First-principles data

- Cs2PbCrCl6 (space group I4/m): r²SCAN+U+rVV10 calculated lowest direct bandgap 1.22 eV, calculated band gap including spin-orbit coupling 1.10 eV
- C8H16CuN8Ni (space group P-1): r²SCAN+rVV10 calculated lowest direct bandgap 2.23 eV
- C26H24Cl2CoN4O8 (space group P-1): HSE calculated lowest direct bandgap 3.47 eV
- Fe4(PO4)3(OH)3 (space group C2/c): HSE calculated lowest direct bandgap 3.70 eV